Simulation summary

* amorphous InGaZnO4 of low density (5.53 g/cm³), In atom (bonded to 5 O; 2.97 Å from the defect) at an O vacancy holding one H (charge -1; as H on metal; the missing O was bonded to 3 In and 1 Ga; nearest metals Ga at 2.0 Å, In at 2.2 Å, In at 2.3 Å, In at 2.7 Å and In at 3.0 Å): r2SCAN meta-GGA (remark: not checked against measurements; a learned potential made the glass; metals trap two of the electrons, and in HSE06 such forms are almost never as stable as charge +1; without the cell's charged background, about 0.2 eV higher per unit of positive charge; with the core hole its sign may differ) initial-state In 1s core-level binding energy shift relative to the In average in the defect-free film -0.20 eV, initial-state In 1s core-level binding energy shift relative to the same atom in the defect-free structure 0.08 eV